First-principles data

Crystal  Symmetry  System  Functional  Remark  Result
CaAuInGa  Cmc21  (110) surface, 4.2 Å film  r2SCAN meta-GGA  -  surface energy 0.9 J/m2
orthorhombic La6Pd12PtZn4  #38  close dopant pair  HISS  doubtful: it includes the strain energy of another functional's geometry  interaction energy of the pair (negative for attraction) 0.546 eV